Computed values

* MoPt [P-6m2, hexagonal], -3% biaxial strain in the (0001) plane: PET-OMat-S (machine-learned potential) strain energy Es 35.79 meV/atom, mean biaxial stress (tension positive) -13.24 GPa
* YSc5GaN7 [Cm, monoclinic], +2.4% biaxial strain in the (001) plane, other dimensions held: PET-OMAD-S+D3(BJ) (machine-learned potential) strain energy Es 18.63 meV/atom, mean biaxial stress (tension positive) 10.61 GPa
* Sr2AlTaO6 [P4/mmm, tetragonal], +1.5% biaxial strain in the (110) plane, other dimensions held: DFT (PBEsol) strain energy Es 6.399 meV/atom, mean biaxial stress (tension positive) 5.873 GPa
* OII-HfO2, -1% biaxial strain in the (010) plane: MACE-MPA-0+D3(BJ) (machine-learned potential) strain energy Es 3.143 meV/atom, mean biaxial stress (tension positive) -5.140 GPa
* Li2NbBiO6 [R-3], +4.5% biaxial strain in the (0001) plane, other dimensions held: SevenNet-0 (machine-learned potential) strain energy Es 30.71 meV/atom, mean biaxial stress (tension positive) 8.427 GPa
* Ge3Si [R3m, rhombohedral], -1.2% biaxial strain in the (11-20) plane: GFN1-xTB (tight binding) strain energy Es 3.032 meV/atom, mean biaxial stress (tension positive) -1.710 GPa
* Ba2TiSnO6 [P4/mmm], -1% uniaxial strain along [001]: DFT (r2SCAN) strain energy Es 1.186 meV/atom, uniaxial stress σ (positive in tension) -2.576 GPa
* Sb4SeTe5 [R-3m, rhombohedral], -2.25% biaxial strain in the (001) plane: PBE+D3(BJ) strain energy Es 7.484 meV/atom, mean biaxial stress (tension positive) -1.712 GPa
* FeNiB2 [I-4m2], -3% biaxial strain in the (110) plane: MACE-MPA-0 (machine-learned potential) strain energy Es 22.85 meV/atom, mean biaxial stress (tension positive) -16.90 GPa
* WRu3O8 [P2/m, monoclinic], +3% biaxial strain in the (001) plane: PET-MAD-S 1.6 (machine-learned potential) strain energy Es 12.38 meV/atom, mean biaxial stress (tension positive) 6.507 GPa
* Al4P2AsSb [Pmm2], +2% uniaxial strain along [010]: SevenNet-l3i5 (machine-learned potential) strain energy Es 2.475 meV/atom, uniaxial stress σ (positive in tension) 1.678 GPa
* Al4SbP3 [P-43m, cubic], +2% uniaxial strain along [001], other dimensions held: AM05 strain energy Es 3.036 meV/atom, uniaxial stress σ (positive in tension) 2.206 GPa
* Li6TeO6 [R-3, rhombohedral], +2.4% biaxial strain in the (0001) plane: PET-OMAD-S (machine-learned potential) strain energy Es 4.499 meV/atom, mean biaxial stress (tension positive) 2.877 GPa
* Hf3NbO8 [Pm-3m, cubic], +3% biaxial strain in the (001) plane: DFT (PBEsol) strain energy Es 34.15 meV/atom, mean biaxial stress (tension positive) 17.23 GPa
* HfVO4 [Cmmm], +0.75% uniaxial strain along [001]: PET-OMat-S (machine-learned potential) strain energy Es 0.568 meV/atom, uniaxial stress σ (positive in tension) 2.155 GPa
* ZrTa2TiSi4 [Pmm2, orthorhombic], -0.75% uniaxial strain along [010]: MACE-MPA-0 (machine-learned potential) strain energy Es 0.351 meV/atom, uniaxial stress σ (positive in tension) -0.892 GPa
* Li8HfO6 [R-3, rhombohedral], +2.4% biaxial strain in the (11-20) plane, other dimensions held: DFT (PBEsol) strain energy Es 7.044 meV/atom, mean biaxial stress (tension positive) 5.331 GPa
* MgCd2SSe2 [Imm2, orthorhombic], -3.6% biaxial strain in the (001) plane: AM05 strain energy Es 11.21 meV/atom, mean biaxial stress (tension positive) -1.859 GPa
* GeSi5N8 [Pm, monoclinic], +2.25% biaxial strain in the (001) plane, other dimensions held: GFN1-xTB (tight binding) strain energy Es 14.90 meV/atom, mean biaxial stress (tension positive) 8.784 GPa
* hexagonal close-packed Zr, +3% biaxial strain in the (10-10) plane: MACE-MPA-0 (machine-learned potential) strain energy Es 18.76 meV/atom, mean biaxial stress (tension positive) 4.204 GPa
* HgZnS2 [R3m, rhombohedral], -2.4% biaxial strain in the (11-20) plane, other dimensions held: Stillinger-Weber (force field) strain energy Es 17.16 meV/atom, mean biaxial stress (tension positive) -5.440 GPa
* Zn3SeTe2 [I-4m2], +2.4% uniaxial strain along [001], other dimensions held: SevenNet-l3i5 (machine-learned potential) strain energy Es 2.993 meV/atom, uniaxial stress σ (positive in tension) 1.437 GPa
* In4SbAs3 [P3m1, trigonal], -0.8% biaxial strain in the (0001) plane: DFT (PBE) strain energy Es 1.201 meV/atom, mean biaxial stress (tension positive) -0.783 GPa
* TaSbO5 [P2/m, monoclinic], +1.2% biaxial strain in the (001) plane: PET-MAD-S 1.6 (machine-learned potential) strain energy Es 5.210 meV/atom, mean biaxial stress (tension positive) 5.686 GPa
* CaTi4S8 [R-3m, rhombohedral], -1% uniaxial strain along [11-20]: PET-OMat-S (machine-learned potential) strain energy Es 0.668 meV/atom, uniaxial stress σ (positive in tension) -1.062 GPa
* wurtzite SiGe [P63mc], -2.4% uniaxial strain along [11-20]: Tersoff (force field) strain energy Es 5.568 meV/atom, uniaxial stress σ (positive in tension) -3.444 GPa
* cristobalite-type BAsO4, +3% biaxial strain in the (110) plane: PET-MAD-S 1.6+D3(BJ) (machine-learned potential) strain energy Es 8.548 meV/atom, mean biaxial stress (tension positive) 3.955 GPa
* Cd4S3Se [Cm, monoclinic], -4.5% biaxial strain in the (001) plane: Stillinger-Weber (force field) strain energy Es 42.44 meV/atom, mean biaxial stress (tension positive) -6.241 GPa
* HfZrTi2O8 [C222, orthorhombic], +1.5% uniaxial strain along [010]: DFT (PBE) strain energy Es 1.070 meV/atom, uniaxial stress σ (positive in tension) 1.803 GPa
* CdZn5S5Se [P3m1], +1.6% biaxial strain in the (10-10) plane, other dimensions held: Stillinger-Weber (force field) strain energy Es 5.929 meV/atom, mean biaxial stress (tension positive) 2.664 GPa
* Ge5Si [Imm2, orthorhombic], +1% biaxial strain in the (001) plane, other dimensions held: GFN1-xTB (tight binding) strain energy Es 2.293 meV/atom, mean biaxial stress (tension positive) 1.510 GPa
* Ba2ScTaO6 [Pmm2], +3% uniaxial strain along [100], other dimensions held: DFT (r2SCAN) strain energy Es 10.98 meV/atom, uniaxial stress σ (positive in tension) 8.322 GPa